Calculations on an O atom (bonded to 3 In; 3.22 Å from the defect) at interstitial H (charge +1; as a hydroxyl; nearest metals In at 2.8 Å, In at 2.8 Å, Ga at 2.8 Å, In at 2.9 Å and Ga at 2.9 Å) in low-density a-InGaZnO4 (ρ = 4.75 g/cm³) with LAK on r²SCAN geometries (remark: such values missed their lab check; a learned potential made the glass) yield a NQCC C_Q for ¹⁷O of 5.37 MHz.